{"compound": "Ge5SiN8", "space_group": "R-3m", "system": "-3.6% uniaxial strain along [1-100], other dimensions held", "method": "DFT-LDA", "me* [m_0]": 0.35}
{"compound": "TiMo2", "space_group": "Fmmm", "method": "r2SCAN meta-GGA", "near-Fermi-level density of states (DOS, window half-width ≈ 0.2 eV) [states/eV per atom]": 0.945, "mean magnitude of the group velocity on the Fermi surface [10⁵ m/s]": 4.760}
{"compound": "RuFe2Ni", "space_group": "P4/mmm", "system": "at 5 GPa", "method": "GGA-PBE", "near-Fermi-level density of states (DOS, window half-width ≈ 0.2 eV) [states/eV per atom]": 1.338, "spin polarization P close to the Fermi level [%]": -14.40, "maximum local spin moment [μ_B]": 2.369}
{"compound": "triclinic Na6AsPS4Se4", "space_group": "P1, #1", "system": "+1% biaxial strain parallel to (001)", "method": "GGA-PBEsol", "V/N [Å3/atom]": 22.8}
{"compound": "orthorhombic RuZrHf2N4", "space_group": "Pmmm, #47", "system": "+1.6% biaxial strain parallel to (001)", "method": "GGA-PBEsol", "near-Fermi-level density of states (DOS, window half-width ≈ 0.2 eV) [states/eV per atom]": 0.344}
{"compound": "trigonal Zn2Cd4S3Se3", "space_group": "P3m1, #156", "system": "-0.75% biaxial strain parallel to (0001)", "method": "GGA-PBE", "total energy per atom referenced to zero strain [meV per atom]": 1.012, "average in-plane stress (tensile positive) [GPa]": -0.684}
{"compound": "vaterite calcium carbonate (Ama2 model)", "method": "DFT-LDA", "remark": "doubtful: it includes the strain energy of another functional's geometry", "ΔE relative to Pnma [meV per atom]": 31.79}
{"compound": "GeSn2N4", "space_group": "Pm", "system": "at 2 GPa", "method": "GGA-PBEsol", "unit-cell edge length a [angstrom]": 8.399, "cell length b [angstrom]": 3.290, "c lattice constant [angstrom]": 8.384, "calculated density [g/cm^3]": 5.976, "mean distance to the closest neighbouring atom [angstrom]": 1.933, "minimum distance from Sn to its nearest neighbors [angstrom]": 1.996}